Q: What does ωB97M-V//r2SCAN+rVV10 give for the reaction Ru(dmpd)* + H2 → RuH* + Hdmpd on amorphous SiO2 with 4.1 OH per nm², carrying the product of O-H* + Ru(dmpd)2 → O-Ru(dmpd)* + Hdmpd (cell footprint 1.45 nm²) (remark: not checked against measurements; one patch of a glass that a learned potential made; the precursor's own reaction is doubtful; the slab has a lower form)?
A: The reaction energy from the separated reactants to the adsorbed products is -0.40 eV, the E(separated products) − E(separated reactants) is 2.01 eV and the gaseous product desorption energy is 2.41 eV.

Task: estimate the HSE06 on r2SCAN geometries result for an O atom (neighbours In at 2.13 Å (which has 5 O), Ga at 2.17 Å (5 O), In at 2.21 Å (5 O), In at 2.25 Å (6 O); 2.35 Å from the defect) at an O vacancy (charge +2; the missing O was bonded to 3 In and 1 Zn; nearest metals In at 2.2 Å, In at 2.4 Å, Zn at 2.5 Å, In at 2.5 Å and Zn at 3.1 Å) in amorphous InGaZnO$_4$ (a-InGaZnO$_4$) (remark: such values missed their lab check; a learned potential made the glass).
Answer: ¹⁷O QCC (C_Q) 3.94 MHz and EFG asymmetry parameter η 0.52